Computed values

V2W4B2C5 (P-6m2), (10-16) surface by r2SCAN meta-GGA -> surface energy 3.34 J/m2